Ag$_{2}$Ba$_{4}$O (010) surface (space group P2$_{1}$/m), thickness t = 11.7 Å
functional: r²SCAN+rVV10
N(E) within ~0.2 eV of E$_{F}$: 0.708 states/eV per atom

AsS$_{2}$Sb$_{2}$ (space group C2/m)
functional: HSE06+D3(BJ)
calculated largest E$_{g}$ near the Fermi energy: 0.653 eV
calculated E$_{gap}$ (HOMO-LUMO): 0.653 eV

AuIn$_{2}$Yb (space group Cmcm)
functional: rMS-RPBEl
N(E) within ~0.4 eV of E$_{F}$: 0.319 states/eV per atom

Rb2NaIrCl6 (space group P-3m1), (11-20) surface, 7.0 Å film
functional: hybrid DFT (HSE06)
calculated bandgap energy: 3.79 eV